Crystal & Space group & System & Theory & Computed band gap [eV] \\
\hline
MgZnHg2SeTe3 & Pmm2 & - & evGW0@PBEsol & 1.01 \\
MgPtSn & P-62m & - & hybrid DFT (HSE06) & 0.00 \\
GeO$_8$Sc$_4$ & C2/m & - & hybrid DFT (HSE06) & 5.20 \\
La2NTe & P4/nmm & - & WC & 0.00 \\
cobalt phosphoselenide (CoPSe) & P2$_1$/c & - & BEEF-vdW & 0.00 \\
AlAs$_2$Ga$_2$N & Cm & (0 1 0) surface plane, 3.7 Å thick layer & HISS & 3.22 \\
Pt5NiGeSi2 & Amm2 & (010) surface, 17.3 Å film & HISS & 0.00 \\
MgSSe$_2$Zn$_2$ & Cm & - & WC & 1.82 \\